DFT results

crystal; space group; system; method; average electron effective mass [m₀]
Al8S3Se5; Pm; (001) biaxial strain, ε∥ = +2.4%, ε⊥ = 0; optB88-vdW; 0.50